{"formula": "F6 Ge4 S1", "sg": "R3", "xc": "SevenNet-l3i5+D3(BJ) (machine-learned potential)", "elastic constant C44 [GPa]": 5.61, "Poisson's ratio (Hill average)": 0.368}